formula & symmetry & system & method & remark & result \\
\hline
orthorhombic Ti₂TaCN₂ & Imm2 & - & HSE06 & - & DOS near EF (about ±0.2 eV) 0.269 states/eV per atom \\
orthorhombic Nb₃PtN & Pmmm & - & HSE06 & - & DOS near EF (about ±0.2 eV) 0.455 states/eV per atom \\
GeSiC & P3m1 & - & LDA & - & DOS near EF (about ±0.2 eV) 0.179 states/eV per atom \\
cubic ScZrRhCu & F4̄3m & +2.25% biaxial strain in the (001) plane & HSE06 & - & DOS near EF (about ±0.2 eV) 0.589 states/eV per atom; average electron speed at the Fermi level 4.755 10⁵ m/s; strain-induced change in total energy 10.68 meV/atom; ⟨σ∥⟩ (tension positive) 4.373 GPa \\
Pt5Ge & C2/m & - & r²SCAN & - & DOS near EF (about ±0.2 eV) 0.793 states/eV per atom; shear modulus (VRH average) 37.92 GPa; Hill Young's modulus EH 107.6 GPa; Poisson's ratio (Hill) 0.418; polycrystalline P-wave velocity 3.784 km s⁻¹; transverse acoustic velocity vT in polycrystalline form 1.417 km s⁻¹ \\
rhombohedral SnCd₃SSe₃ & R3m & at 1 GPa & rev-vdW-DF2 & - & DOS near EF (about ±0.2 eV) 0.123 states/eV per atom \\
BaSrPt2Ga2 & P-3m1 & - & SCAN+rVV10 & - & DOS near EF (about ±0.2 eV) 0.552 states/eV per atom \\
tetragonal Hf₂MoRu & P4/mmm & - & HSEsol & - & DOS near EF (about ±0.2 eV) 0.774 states/eV per atom; average electron speed at the Fermi level 5.996 10⁵ m/s \\
Cr3Co4Zn & R-3m & - & HSE06 & doubtful: the cell isn't fully relaxed & DOS near EF (about ±0.2 eV) 0.558 states/eV per atom; electron spin polarization in an energy window around EF 14.44 %; largest on-site spin moment 3.490 μ_B \\
L21 TiPd₂Sn & - & - & HSE06 & - & DOS near EF (about ±0.2 eV) 0.430 states/eV per atom; average electron speed at the Fermi level 4.971 10⁵ m/s \\
TaNbIn & I4mm & - & r²SCAN & - & DOS near EF (about ±0.2 eV) 0.673 states/eV per atom; average electron speed at the Fermi level 4.049 10⁵ m/s; free-carrier plasma energy averaged over all directions 4.271 eV; ħω_p,ab 4.938 eV; bulk resistivity × MFP, directional mean 12.72 10⁻¹⁶ Ω m²; basal-plane resistivity scaling figure of merit (ρ0λ) 9.458 10⁻¹⁶ Ω m² \\
SrPt2In2 & I4/mmm & - & r²SCAN & - & DOS near EF (about ±0.2 eV) 0.481 states/eV per atom; free-carrier plasma energy averaged over all directions 5.888 eV; ħω_p,ab 6.072 eV; Drude ħω_p (c-axis component) 5.503 eV; bulk resistivity × MFP, directional mean 11.76 10⁻¹⁶ Ω m²; basal-plane resistivity scaling figure of merit (ρ0λ) 10.60 10⁻¹⁶ Ω m² \\